| compound | system | theory | remark | result |
|---|---|---|---|---|
| underdense amorphous InGaZnO4 of density 4.75 g/cm³ | O atom (bonded to 1 In and 2 Ga at 1.83 to 2.19 Å), quenched, defect-free, sample ID 8 | HSE06 on r2SCAN geometries | such values missed their lab check; a learned potential made the glass | quadrupole coupling C_Q of ¹⁷O 5.48 MHz |
| CoCp(CO)2 adsorbed on α-cristobalite SiO2(101) with 2.4 OSiMe3 and 2.4 OH per nm² | adsorbed as the whole molecule, 0.61 per square nanometre | HSE06-D3//r2SCAN+rVV10 | not checked against measurements; one of several forms of this termination | adsorption energy (negative if bound) -0.60 eV |